DFT results

substrate-free HfO2 film 4 cation layers thick, cut parallel to the (100) plane of the monoclinic P21/c crystal, clean slab | r2SCAN+rVV10 (remark: not checked against measurements) | surface stress fxx (x along the 5.18 Å cell edge, tensile > 0) 0.72 N/m | tension-positive surface stress at right angles to the cell's 5.18 Å side -0.34 N/m | absolute in-plane shear surface stress parallel to the 5.18 Å cell edge 0.00 N/m